First-principles data

[DFT (r2SCAN)] VNbP2 (P-3m1): electrical resistivity at 300 K = 33 μΩ cm
[hybrid DFT (HSE06)] chalcopyrite CuInS₂ (I-42d, #122): calculated energy band gap = 1.2 eV; vs measured: band gap 1.5 eV (chalcopyrite, 298 K)